First-principles data

| formula | symmetry | theory | remark | bulk modulus B [GPa] |
|---|---|---|---|---|
| Zn6Se4TeS | C222 | PET-MAD-S 1.6 (machine-learned potential) | - | 60 |
| FrAgS | Cmcm | DFT (PBEsol) | - | 8 |
| ordered Al2Te0.5S1.5Se | Cm | DFT (PBEsol) | - | 27 |
| Cs4MgAsP | R3m | DFT (PBEsol) | - | 13 |
| ordered WSi0.5Ge1.5 | Amm2 | PET-OMAD-S (machine-learned potential) | - | 188 |
| Fe2Pt4Ni3 | C2/m | EAM (force field) | - | 204 |
| Cs2AuCuSe2 | C2/m | DFT (PBEsol) | - | 16 |
| Li2PtBr6 | P-31m | MACE-MPA-0+D3(BJ) (machine-learned potential) | - | 14 |
| Ba2N2F | C2/c | PET-MAD-S 1.6 (machine-learned potential) | - | 28 |
| Li6Ce2Bi3As | Cm | PET-OMat-S (machine-learned potential) | - | 37 |
| ordered Sn0.5Si0.375Ge0.125 | P3m1 | GFN1-xTB (tight binding) | - | 69 |
| NiSnBi | R-3m | SevenNet-l3i5 (machine-learned potential) | - | 38 |
| CaSc4Zn5 | P4/mmm | DFT (PBEsol) | - | 71 |
| Ti2MoAl3 | Cmmm | PET-OMat-S (machine-learned potential) | - | 130 |
| Fr2HgF2Cl2 | I4/mmm | PET-MAD-S 1.6 (machine-learned potential) | - | 30 |
| Nb2WGe6 | C222 | PET-OMAD-S (machine-learned potential) | - | 158 |
| Ba3In2O4S2 | I4/mmm | DFT (PBEsol) | - | 75 |
| KTlI2 | C2/m | DFT (PBEsol) | doubtful: it relaxed to a cell whose proportions differ from the given one's by over 8% | 15 |
| MgCd3Te4 | P-43m | MACE-MPA-0+D3(BJ) (machine-learned potential) | - | 38 |
| ZrSe2 | C2/m | r2SCAN meta-GGA | - | 62 |
| TaW3Mo4Ru4Pt4 | Immm | DFT (PBEsol) | - | 312 |
| Cs2ZnSnSe4 | I-42m | r2SCAN meta-GGA | - | 22 |
| ordered RuGe0.5Si0.5 | P21 | PET-MAD-S 1.6 (machine-learned potential) | - | 156 |
| RuPt8 | I4/mmm | DFT (PBEsol) | - | 294 |